Simulation summary

* BaLa2ZnS5 (I4/mcm), holes: HSE06 + spin-orbit coupling Seebeck coefficient S at T = 600 K and doping concentration 1e+18 cm⁻³ 626 μV K⁻¹, Seebeck coefficient S at T = 600 K and doping concentration 1e+19 cm⁻³ 429 μV K⁻¹, Seebeck coefficient S at T = 600 K and doping concentration 1e+20 cm⁻³ 242 μV K⁻¹, Seebeck coefficient S at T = 600 K and doping concentration 1e+21 cm⁻³ 91 μV K⁻¹